| Crystal | Symmetry | Case | Method | Remark | Change in volume [%] |
|---|---|---|---|---|---|
| NaNCO | R3m | at 2.5 GPa | r²SCAN | - | -7.174 |
| NiAs-type SnCu | - | at p = 6 GPa | GGA-PBEsol | - | -5.490 |
| stishovite (SiO2) | P42/mnm | at 8 GPa | GGA-PBEsol | - | -2.576 |
| cristobalite-type boron phosphate | I-4 | at p = 16 GPa | GGA-PBEsol | - | -18.87 |
| tetragonal palladium oxide | - | at p = 15 GPa | GGA-PBEsol | - | -7.071 |
| γ-molybdenum monocarbide | - | at p = 15 GPa | GGA-PBEsol | - | -3.667 |
| anti-CdCl2-type cesium oxide | R-3m | at p = 4.5 GPa | GGA-PBEsol | - | -20.68 |
| TiP-type zirconium monoarsenide | - | at p = 8 GPa | r²SCAN | - | -5.512 |
| Nb2AlC MAX phase | P63/mmc | at p = 6 GPa | GGA-PBEsol | - | -2.989 |
| ordered Ga0.5Al0.5N | P4/mmm | at p = 20 GPa | GGA-PBEsol | - | -6.707 |
| hexagonal hafnium diboride | - | at p = 2.5 GPa | GGA-PBEsol | - | -0.935 |
| NaSbF6 | Fm-3m | at 10 GPa | r²SCAN | doubtful | -16.62 |